Calculated properties

Q: What does r2SCAN+D3(BJ) give for Mg2Cd3Se3Te2 (space group R3m)?
A: The electron effective mass is 0.13 m_0.

Task: estimate the WC result for Sr2LuNbO6 (space group C2/m).
Answer: electron effective mass 0.75 m_0

Q: What does N12 give for MgCd3STe3 (space group P3m1)?
A: The electron effective mass is 0.11 m_0.

Q: What does r2SCAN give for Na2SiMoN4 (space group I-4) (+1.5% biaxial strain in the (001) plane)?
A: The electron effective mass is 2.25 m_0.

Q: What does PBEsol give for BaB2HfO6 (space group R-3)?
A: The electron effective mass is 1.06 m_0.

Q: What does r2SCAN+D3(BJ) give for elemental sulfur (space group Pnnm)?
A: The electron effective mass is 0.90 m_0.

Task: estimate the rVV10 result for C6H3I3 (space group P212121) (at 3 GPa) (remark: doubtful: two programs disagree under rVV10).
Answer: electron effective mass 1.23 m_0

Q: What does HSE06 give for Ga4SnSb2Se (space group I-42m)?
A: The electron effective mass is 0.04 m_0.

Q: What does PBEsol+D3(BJ) give for aluminium monotelluride (space group C2/m) (lattice parameters set to GaTe values)?
A: The electron effective mass is 0.26 m_0.

Q: What does HSE06 give for ScInO3 (space group P2/m)?
A: The electron effective mass is 0.55 m_0.

Task: estimate the HSE06 result for C10H14O4Pd (space group P-1) (remark: doubtful).
Answer: electron effective mass 4.66 m_0

Task: estimate the PBEsol result for Cu2GaAlS4 (space group I-4).
Answer: electron effective mass 0.18 m_0

Q: What does r2SCAN give for platinum dinitride (space group Pa-3) ((111) biaxial strain, ε = -1%)?
A: The electron effective mass is 0.60 m_0.

Task: estimate the HSE06+D3 result for tetrachlorogermane (space group I-42m) (6 GPa).
Answer: electron effective mass 0.90 m_0

Q: What does LDA give for CsCaBi (space group P4/nmm) (at 3 GPa)?
A: The electron effective mass is 0.16 m_0.

Q: What does HSEsol give for Al6Te2Se3S (space group P3m1) (under biaxial strain of +2% in the (0001) plane, other dimensions fixed)?
A: The electron effective mass is 0.44 m_0.

Task: estimate the r2SCAN result for In3Ga2AlP6 (space group Pm) (6 GPa).
Answer: electron effective mass 0.36 m_0

Q: What does r2SCAN give for sodium aurate (space group Cmcm) (+3% axial strain in the [010] direction)?
A: The electron effective mass is 0.75 m_0.

Task: estimate the SCAN+rVV10 result for K2LaYO4 (space group P2/m) (remark: doubtful).
Answer: electron effective mass 0.73 m_0

Q: What does r2SCAN+D3(BJ) give for C11H20N2Se3 (space group P1) (remark: doubtful)?
A: The electron effective mass is 3.86 m_0.

Task: estimate the r2SCAN+D3(BJ) result for C2H7N3O2 (space group P-1) (2 GPa).
Answer: electron effective mass 2.90 m_0

Q: What does LDA give for TlAgCdS2 (space group P2/c)?
A: The electron effective mass is 0.37 m_0.

Task: estimate the PBEsol+D3 result for Ga2AlAs3 (space group Cm).
Answer: electron effective mass 0.05 m_0

Task: estimate the LDA result for Mg3Cd2HgSe6 (space group P3m1) (8 GPa).
Answer: electron effective mass 0.11 m_0

Task: estimate the r2SCAN+D3(BJ) result for 2H-WS2 (space group P63/mmc) (+3.6% shear strain between [11-20] and [1-100]) (remark: doubtful).
Answer: electron effective mass 0.55 m_0

Task: estimate the r2SCAN+D3(BJ) result for C2H6Br5SeTa (space group Cmc21) ((100) biaxial strain, ε = +1.6%) (remark: doubtful).
Answer: electron effective mass 4.04 m_0

Task: estimate the LDA result for TeAsBr (space group C2/m).
Answer: electron effective mass 0.22 m_0

Q: What does HSE06 give for MgTl2CdF6 (space group P4/mmm) (6 GPa)?
A: The electron effective mass is 0.44 m_0.

Task: estimate the HLE17 result for GeSi4C5 (space group P3m1).
Answer: electron effective mass 0.40 m_0

Task: estimate the MS2 result for GaVO4 (space group I41/amd) (remark: doubtful).
Answer: electron effective mass 1.95 m_0

Q: What does r2SCAN+D3(BJ) give for C11H17NO3 (space group P1) (+1.5% axial strain in the [001] direction) (remark: doubtful)?
A: The electron effective mass is 4.91 m_0.

Task: estimate the PBEsol result for TlCuBrI (space group P3m1).
Answer: electron effective mass 0.48 m_0